Simulation summary

The (101) surface plane of SnPdLa (Pnma) was studied in RPBE (remark: on (101), nearest to Sn), where its RPBE energy barrier for dissociative chemisorption of N$_2$(g) equals 1.59 eV, its ΔE‡(N$_2$* dissociation, RPBE) equals 1.78 eV, its RPBE energy of the N$_2$ dissociation transition state relative to the gas-phase molecule and clean surface equals 1.59 eV and its RPBE dissociative adsorption energy of N$_2$ (adjacent fragments) equals 0.90 eV.

Within RPBE, the (100) surface of NdCoC2 (Amm2) is found to have a RPBE energy barrier for dissociative chemisorption of N$_2$(g) of 2.40 eV, a ΔE‡(N$_2$* dissociation, RPBE) of 2.91 eV, a RPBE energy of the N$_2$ dissociation transition state relative to the gas-phase molecule and clean surface of 2.40 eV, a DFT-RPBE adsorption energy E$_{ad}$ of molecularly adsorbed N$_2$ of -0.50 eV and a RPBE dissociative adsorption energy of N$_2$ (adjacent fragments) of 2.14 eV.